DFT results

Compound; Case; Theory; Remark; Result
bond-switching model of amorphous SiO2 at normal density; one H2O molecule, at one supercell's bottleneck, with a closest H–O contact of 1.75 Å and its centre 2.47 Å from the nearest atom of the empty host; transition-state theory on r²SCAN+rVV10; "not checked against measurements; the glass is a bond-switching model; may hold only below about 10^4 Pa; a lower path may be missing; uncertain by an order of magnitude or more; a real film may be far more permeable"; log₁₀ gas permeability in mol·m/(m²·s·Pa), that cell, dilute limit, 25 °C -14.7
porous OSG (SiCOH) with CH3/Si = 2/3 (Si27C18O45H54 cell); one HCl molecule; transition-state theory on r²SCAN+rVV10; "not checked against measurements; the glass is a bond-switching model; uncertain by an order of magnitude or more; a real film may be far more permeable; in some cells a lower path may be missing, or the top is approximate, as no saddle converged, or the gas only turns or shifts at the saddle"; "lg P at 200 °C (permeability P in mol/(m·s·Pa), dilute permeant, median over 5 cells) -11.3; lg P at 400 °C (permeability P in mol/(m·s·Pa), dilute permeant, median over 5 cells) -11.8"
a-C:H with 36 at.% H (modeled as C96H54); one HF molecule, at the bottleneck of one cell, 21-membered C ring, centered 1.37 Å from the nearest atom of the unperturbed glass, shortest contact H–H 1.56 Å; transition-state theory on r²SCAN+rVV10; "not checked against measurements; the glass is a bond-switching model; uncertain by an order of magnitude or more; a real film may be far more permeable"; "log₁₀ gas permeability in mol·m/(m²·s·Pa), that cell, dilute limit, 200 °C -21.0; log₁₀ gas permeability in mol·m/(m²·s·Pa), that cell, dilute limit, 400 °C -19.1"